Simulation summary

compound  case  theory  remark  result
(101)-oriented alpha-cristobalite SiO2 with 4.9 Q3 Si-OH surface sites per nm²  band of the antisymmetric C-H stretch of CH3 bonded to C (one mode per cell) at the reacting site after the step Hf-O-H* + ZnEt2 → Hf-O-ZnEt* + C2H6 (earlier: HfCl4 binds at O-H and loses Cl as HCl, then H2O replaces the grafted group's Cl with OH, releasing HCl (three times)), A_cell = 1.6 nm²  r2SCAN+rVV10  the product may have lower forms  mean bond distance of the stretching bonds 1.094 Å; axial component of the bond's Cartesian interatomic force constant 29.7 eV/Å²
Si(001)-2×1 with all other surface sites capped by H  band of the Si-B stretch of BH2 bonded to Ge and Si (one mode per cell) at the reacting site after the step BH3(g) → BH2* + H* (at the two atoms of one dimer (bare Si and bare Ge)), A_cell = 2.4 nm²  rev-vdW-DF2  other bonds also changed, which the equation doesn't show; the product may have lower forms  mean bond distance of the stretching bonds 2.090 Å
(10-10) surface of β-Si3N4 bearing 4.5 NH2 and 4.5 NH per square nanometer  band of the Si-N stretch of NH2 bonded to Si (mixed with the antisymmetric Si-N stretch of NH bonded to two Si; 4 modes per cell) at the reacting site before the step N-H* + Hf(NMe2)4 → N-Hf(NMe2)3* + HNMe2, A_cell = 1.3 nm²  PBEsol  -  mean bond distance of the stretching bonds 1.738 Å
amorphous InGaZnO4 with 6.9 OH per nm²  band of the O-H stretch of OH bonded to Ga (the lower in wavenumber of 2 such; one mode per cell) at the reacting site after the step O-GaMe2* + H2O → O-GaMe(OH)* + CH4 (earlier: GaMe3 binds at O-H and loses Me as CH4), 1.2 nm² cell  PBEsol  one small patch, and a learned potential made the glass; the product may have lower forms  mean bond distance of the stretching bonds 0.978 Å
amorphous HfO2 with 6.7 OH/nm²  band of the Hf-O stretch of OH bonded to Hf (mixed with the bend of OH bonded to Hf; 2 modes per cell) at the reacting site before the step O-H* + HfCl4 → O-HfCl3* + HCl, A_cell = 1.2 nm²  PBEsol  one small patch, and a learned potential made the glass  mean bond distance of the stretching bonds 2.013 Å
clean Ge(001)-2×1  band of the symmetric As-H stretch of AsH2 bonded to Ge (one mode per cell) at the reacting site after the step AsH3(g) → AsH2* + H* (at the two atoms of one dimer (bare Ge and bare Ge)), 2.6 nm² cell  r2SCAN+rVV10  the product may have lower forms  mean bond distance of the stretching bonds 1.526 Å; axial component of the bond's Cartesian interatomic force constant 16.4 eV/Å²
pristine Ru(0001)  band of the C-C stretch of CH2 bonded to C and two Ru (mixed with the scissor of CH2 bonded to C and two Ru; one mode per cell) at the reacting site after the step Et* → CH2=CH2* + H* (earlier: Et is adsorbed alone), A_cell = 1.0 nm²  PBEsol  the product may have lower forms  mean bond distance of the stretching bonds 1.455 Å